## skutterudite PrFe4Sb12
r²SCAN results
number of electrons in occupied 5p states per Sb atom: 3.3
occupied Sb 5p band centre relative to EF: -3.24 eV

## TlTa3O6(SeO3)2 (P-3m1)
r²SCAN results
number of electrons in occupied 4p states per Se atom: 2.1
VBM-referenced center of mass of the occupied Se 4p partial DOS: -4.73 eV
number of electrons in occupied 2p states per O atom: 4.9
VBM-referenced center of mass of the occupied O 2p partial DOS: -2.48 eV

## LiBi2PaO6 (P21/c)
r²SCAN results
number of electrons in occupied 5f states per Pa atom: 1.5
VBM-referenced center of mass of the occupied Pa 5f partial DOS: -1.75 eV
number of electrons in occupied 2p states per O atom: 4.8
VBM-referenced center of mass of the occupied O 2p partial DOS: -2.06 eV

## TaCo3B2 (P6/mmm)
r²SCAN results
number of electrons in occupied 5d states per Ta atom: 3.9
occupied Ta 5d band centre relative to EF: -3.18 eV
number of electrons in occupied 3d states per Co atom: 7.8
occupied Co 3d band centre relative to EF: -2.60 eV
number of electrons in occupied 2p states per B atom: 2.7
occupied B 2p band centre relative to EF: -4.87 eV

## Rb4CaF6 (R-3c)
r²SCAN results
number of electrons in occupied 4p states per Rb atom: 6.0
VBM-referenced center of mass of the occupied Rb 4p partial DOS: -7.16 eV
number of electrons in occupied 2p states per F atom: 5.8
VBM-referenced center of mass of the occupied F 2p partial DOS: -0.45 eV

## Sr2Pd3BiSb4 (P-4m2)
r2SCAN+rVV10 results
number of electrons in occupied 4d states per Pd atom: 9.4
occupied Pd 4d band centre relative to EF: -3.18 eV
number of electrons in occupied 6s states per Bi atom: 1.9
occupied Bi 6s band centre relative to EF: -10.84 eV
number of electrons in occupied 6p states per Bi atom: 3.0
occupied Bi 6p band centre relative to EF: -3.93 eV

## C8H14INO2Si (P2_1)
r2SCAN+rVV10 results
number of electrons in occupied 2p states per N atom: 2.5
VBM-referenced center of mass of the occupied N 2p partial DOS: -5.30 eV
number of electrons in occupied 1s states per H atom: 0.6
VBM-referenced center of mass of the occupied H 1s partial DOS: -5.22 eV
number of electrons in occupied 3p states per Si atom: 1.3
VBM-referenced center of mass of the occupied Si 3p partial DOS: -4.04 eV

## MgRhPt6 (P4/mmm)
r²SCAN results
number of electrons in occupied 4d states per Rh atom: 8.2
occupied Rh 4d band centre relative to EF: -2.68 eV
number of electrons in occupied 5d states per Pt atom: 9.0
occupied Pt 5d band centre relative to EF: -3.47 eV

## Rb4KNp3O12 (I4/mmm)
r2SCAN+U results
number of electrons in occupied 4p states per Rb atom: 5.9
VBM-referenced center of mass of the occupied Rb 4p partial DOS: -9.01 eV
number of electrons in occupied 3p states per K atom: 5.9
VBM-referenced center of mass of the occupied K 3p partial DOS: -11.32 eV
number of electrons in occupied 6d states per Np atom: 1.7
VBM-referenced center of mass of the occupied Np 6d partial DOS: -3.11 eV

## La2IrPd3In2 (P3m1)
r²SCAN results
number of electrons in occupied 4d states per Pd atom: 9.3
occupied Pd 4d band centre relative to EF: -3.06 eV
number of electrons in occupied 5s states per In atom: 1.2
occupied In 5s band centre relative to EF: -6.06 eV
number of electrons in occupied 5p states per In atom: 2.0
occupied In 5p band centre relative to EF: -2.85 eV

## YScMn2Si2C (Cm)
r²SCAN results
number of electrons in occupied 4d states per Y atom: 2.2
number of electrons in occupied 3d states per Sc atom: 1.8
occupied Sc 3d band centre relative to EF: -2.38 eV
number of electrons in occupied 3d states per Mn atom: 5.8
occupied Mn 3d band centre relative to EF: -2.76 eV
number of electrons in occupied 3p states per Si atom: 3.2

## ordered Ta0.5Nb0.5Al (P4/mmm)
r²SCAN results
number of electrons in occupied 5d states per Ta atom: 4.1
occupied Ta 5d band centre relative to EF: -2.41 eV
number of electrons in occupied 4d states per Nb atom: 4.4
occupied Nb 4d band centre relative to EF: -2.48 eV
number of electrons in occupied 3p states per Al atom: 2.2
occupied Al 3p band centre relative to EF: -3.64 eV

## Zr3FeGe3 (C2/m)
r²SCAN results
number of electrons in occupied 4d states per Zr atom: 3.2
occupied Zr 4d band centre relative to EF: -2.22 eV
number of electrons in occupied 3d states per Fe atom: 6.8
occupied Fe 3d band centre relative to EF: -2.48 eV
number of electrons in occupied 4s states per Ge atom: 1.3
occupied Ge 4s band centre relative to EF: -9.47 eV

## Am2(CN2)3 (C2/m)
r²SCAN results
number of electrons in occupied 6d states per Am atom: 1.3
occupied Am 6d band centre relative to EF: -5.07 eV
number of electrons in occupied 5f states per Am atom: 6.2
occupied Am 5f band centre relative to EF: -1.00 eV
number of electrons in occupied 2p states per C atom: 1.9
occupied C 2p band centre relative to EF: -5.81 eV

## Rh7SnBi2Te2 (C2/m)
r²SCAN results
number of electrons in occupied 4d states per Rh atom: 8.4
occupied Rh 4d band centre relative to EF: -2.36 eV
number of electrons in occupied 5s states per Sn atom: 1.3
occupied Sn 5s band centre relative to EF: -8.26 eV
number of electrons in occupied 5p states per Sn atom: 2.5
occupied Sn 5p band centre relative to EF: -4.19 eV

## Sc2Zn6Ge3 (P-62m)
r²SCAN results
number of electrons in occupied 4p states per Ge atom: 3.9
occupied Ge 4p band centre relative to EF: -3.62 eV

## C11H11CuNO7 (P-1)
r2SCAN+rVV10 results
number of electrons in occupied 2p states per N atom: 3.5
VBM-referenced center of mass of the occupied N 2p partial DOS: -5.12 eV
number of electrons in occupied 1s states per H atom: 0.5
VBM-referenced center of mass of the occupied H 1s partial DOS: -6.52 eV
number of electrons in occupied 3d states per Cu atom: 9.2
VBM-referenced center of mass of the occupied Cu 3d partial DOS: -1.84 eV

## SrY2Ni9 (R-3m)
r²SCAN results
number of electrons in occupied 4d states per Y atom: 2.3
occupied Y 4d band centre relative to EF: -2.58 eV
number of electrons in occupied 3d states per Ni atom: 8.9
occupied Ni 3d band centre relative to EF: -1.87 eV

## C3H12Ag2Br2N6S3 (P2/c)
r2SCAN+rVV10 results
number of electrons in occupied 4d states per Ag atom: 9.9
VBM-referenced center of mass of the occupied Ag 4d partial DOS: -2.84 eV
number of electrons in occupied 2p states per C atom: 1.9
VBM-referenced center of mass of the occupied C 2p partial DOS: -6.75 eV
number of electrons in occupied 2p states per N atom: 4.0
VBM-referenced center of mass of the occupied N 2p partial DOS: -6.57 eV

## OsC3O3I2 (C2/m)
r2SCAN+rVV10 results
number of electrons in occupied 5p states per I atom: 5.3
VBM-referenced center of mass of the occupied I 5p partial DOS: -1.49 eV

## Ir2ZrGe (Cmcm)
r²SCAN results
number of electrons in occupied 4p states per Ge atom: 2.9
occupied Ge 4p band centre relative to EF: -4.65 eV

## CsRbNpCl6 (P-31c)
r2SCAN+U results
number of electrons in occupied 5p states per Cs atom: 6.0
VBM-referenced center of mass of the occupied Cs 5p partial DOS: -6.33 eV
number of electrons in occupied 4p states per Rb atom: 6.0
VBM-referenced center of mass of the occupied Rb 4p partial DOS: -9.14 eV
number of electrons in occupied 6d states per Np atom: 2.1
number of electrons in occupied 5f states per Np atom: 3.8

## SrCa7Mn5Ti3O23 (P1)
r2SCAN+U results
number of electrons in occupied 3d states per Mn atom: 4.8
occupied Mn 3d band centre relative to EF: -4.77 eV
number of electrons in occupied 3d states per Ti atom: 2.0
occupied Ti 3d band centre relative to EF: -4.66 eV
number of electrons in occupied 2p states per O atom: 5.1
occupied O 2p band centre relative to EF: -3.60 eV

## CuAsTeO6 (P-31c)
r2SCAN+U results
number of electrons in occupied 5s states per Te atom: 0.8
occupied Te 5s band centre relative to EF: -12.20 eV
number of electrons in occupied 5p states per Te atom: 1.3
occupied Te 5p band centre relative to EF: -7.82 eV
number of electrons in occupied 2p states per O atom: 4.8
occupied O 2p band centre relative to EF: -5.04 eV

## Ba3ThSe7 (Imm2)
r2SCAN+rVV10 results
number of electrons in occupied 5p states per Ba atom: 6.0
VBM-referenced center of mass of the occupied Ba 5p partial DOS: -12.24 eV
number of electrons in occupied 6d states per Th atom: 2.4
number of electrons in occupied 5f states per Th atom: 0.7
VBM-referenced center of mass of the occupied Th 5f partial DOS: -1.00 eV
number of electrons in occupied 4p states per Se atom: 4.8

## LaAgSb (P6_3/mmc)
r2SCAN+rVV10 results
number of electrons in occupied 5s states per Sb atom: 1.5
occupied Sb 5s band centre relative to EF: -9.98 eV
number of electrons in occupied 5p states per Sb atom: 3.8
occupied Sb 5p band centre relative to EF: -2.91 eV

## C6H8F5NS (P-1)
r2SCAN+rVV10 results
number of electrons in occupied 3p states per S atom: 1.8
VBM-referenced center of mass of the occupied S 3p partial DOS: -6.53 eV
number of electrons in occupied 2p states per F atom: 5.4
VBM-referenced center of mass of the occupied F 2p partial DOS: -3.81 eV

## (NH4)2C6O8N6 (C2/m)
r2SCAN+rVV10 results
number of electrons in occupied 2p states per N atom: 2.9
VBM-referenced center of mass of the occupied N 2p partial DOS: -7.20 eV

## In2Ga4Bi (P2/m)
r²SCAN results
number of electrons in occupied 5s states per In atom: 1.2
occupied In 5s band centre relative to EF: -4.66 eV
number of electrons in occupied 5p states per In atom: 1.7
occupied In 5p band centre relative to EF: -3.64 eV
number of electrons in occupied 4s states per Ga atom: 1.3
occupied Ga 4s band centre relative to EF: -5.32 eV

## Ba4AuO (I4_1/a)
r²SCAN results
number of electrons in occupied 5p states per Ba atom: 5.9
occupied Ba 5p band centre relative to EF: -14.49 eV
number of electrons in occupied 5d states per Au atom: 9.9
occupied Au 5d band centre relative to EF: -4.43 eV
number of electrons in occupied 2p states per O atom: 5.3
occupied O 2p band centre relative to EF: -4.00 eV

## LaRhAsO (P4/nmm)
r²SCAN results
number of electrons in occupied 5d states per La atom: 1.3
occupied La 5d band centre relative to EF: -4.47 eV
number of electrons in occupied 4f states per La atom: 0.2
occupied La 4f band centre relative to EF: -3.64 eV
number of electrons in occupied 4d states per Rh atom: 8.2
occupied Rh 4d band centre relative to EF: -3.32 eV

## CsRb2CrO4 (I-42m)
r2SCAN+U results
number of electrons in occupied 5p states per Cs atom: 5.9
VBM-referenced center of mass of the occupied Cs 5p partial DOS: -9.67 eV
number of electrons in occupied 4p states per Rb atom: 5.9
VBM-referenced center of mass of the occupied Rb 4p partial DOS: -11.67 eV
number of electrons in occupied 3d states per Cr atom: 4.0
VBM-referenced center of mass of the occupied Cr 3d partial DOS: -4.87 eV